Within r2SCAN+SOC, free holes in Zn3In2F8 (zinc indium fluoride) [C2/m] is found to have a Seebeck coefficient at 600 K (doping 1e+18 per cm³) of 683 μV/K, a Seebeck coefficient at 600 K (doping 1e+19 per cm³) of 485 μV/K, a Seebeck coefficient at 600 K (doping 1e+20 per cm³) of 288 μV/K and a Seebeck coefficient at 600 K (doping 1e+21 per cm³) of 106 μV/K.